Simulation summary

cobalt sulfide (Co3S4) (Fd-3m), antimony interstitial (Sb_{i}) by r²SCAN => change of the cell's net moment with one Sb atom added 1.06 μB